Computed values

- LiTmCu4 (space group No. 216): r2SCAN density 8.24 g/cc, formation energy with respect to competing phases -6 meV atom⁻¹, total DOS at the Fermi energy 0.62 per eV per atom